Simulation summary

Within PET-OMAD-S (machine-learned potential), the Ca-Ga-Al compound CaGa₃Al (space group I4mm) is found to have an energy of formation of -0.34 eV per atom.

Ge₃S₅Se (space group R3) was studied in LDA, where its calculated band gap equals 0.29 eV.